r²SCAN+rVV10 gives NaSrLaBr6 [#143] a formation energy of -2.23 eV/atom.

r²SCAN+U gives AgFePt2O6 [#65] a formation energy of -0.79 eV/atom.

r2SCAN meta-GGA predicts that Sr5Au2O8 [#139] has a formation energy of -2.20 eV/atom.

r2SCAN meta-GGA predicts that ScB2C [#65] has a formation energy of -0.59 eV/atom.

r2SCAN meta-GGA predicts that La2Cu6Al11 [#166] has a formation energy of -0.34 eV/atom.

HSE06 hybrid DFT predicts that La2CuAlO6 [#148] has a formation energy of -2.69 eV/atom.

r2SCAN meta-GGA gives Rh2FeGa [Fm-3m] a formation energy of -0.55 eV/atom.

r²SCAN+U predicts that KNi2F6 [#225] has a formation energy of -2.29 eV/atom.

r²SCAN+rVV10 predicts that Bi3O2Se3 [#139] has a formation energy of -0.80 eV/atom.

r2SCAN meta-GGA gives PrMg8Pt [P4/m] a formation energy of -0.19 eV/atom.

r²SCAN+D4 gives YCI [#12] a formation energy of -1.06 eV/atom.

r2SCAN meta-GGA gives LuRh4Zn3 [#65] a formation energy of -0.60 eV/atom.

r2SCAN meta-GGA predicts that Cs3CuO3 [#12] has a formation energy of -1.13 eV/atom.

r2SCAN meta-GGA gives Pd6CdAl [P4/mmm] a formation energy of -0.46 eV/atom.

r²SCAN+rVV10 gives népouite (Ni3Si2O5(OH)4) [#157] a formation energy of -1.81 eV/atom.

r2SCAN meta-GGA gives Be2Ga2Te5 [#5] a formation energy of -0.42 eV/atom.

HSEsol predicts that K2Hg6S7 [#113] has a formation energy of -0.49 eV/atom.

r2SCAN meta-GGA gives Co2ZrSb [#225] a formation energy of -0.28 eV/atom.

r2SCAN meta-GGA predicts that LaAgAu [I4mm] has a formation energy of -0.55 eV/atom.

r2SCAN meta-GGA gives ReF4 [#12] (NSP calculation) a formation energy of -2.27 eV/atom.

r²SCAN+U gives PbFeF7 [#12] a formation energy of -2.29 eV/atom.

r²SCAN+rVV10 gives UPH [#187] a formation energy of -0.92 eV/atom.

r2SCAN meta-GGA predicts that MnO2 [#84] has a formation energy of -1.97 eV/atom. Experiment gives MnO2 (phase not stated) a formation enthalpy of -520.3 kJ/mol (298 K).

r2SCAN meta-GGA predicts that Ag4P2O7 [P1] has a formation energy of -1.40 eV/atom. As measured, Ag4P2O7 (phase not stated) has a formation enthalpy of -453 kcal/mol, or -1.51 eV/atom (298 K).